Simulation summary

According to mBEEF, In2Al2PAs3 (Cmm2) (-1.5% biaxial strain in the (001) plane) has an energy relative to the unstrained structure of 4.213 meV/atom and a mean in-plane stress σ_∥ (positive = tensile) of -1.696 GPa. According to r2SCAN meta-GGA, tetragonal LaRu2GeSi (I4mm, no. 107) (+2.25% (001) biaxial strain) has an average volume per atom of 18.8 Å^3/atom.